Simulation summary

Sr2Sc3InO8 in Cm, +2.25% biaxial strain in the (100) plane by B3LYP -> cell volume per atom 13.5 A^3/atom
La4Mg3Ga in #166, pressurized to 2 GPa by PET-OMAD-S (machine-learned potential) -> cell volume per atom 27.2 A^3/atom
ScIn2AlN4 in #65, -2% uniaxial deformation along [001] by DFT (r2SCAN) -> cell volume per atom 11.2 A^3/atom
InAsO4 in #82 by DFT-PBEsol -> cell volume per atom 18.9 A^3/atom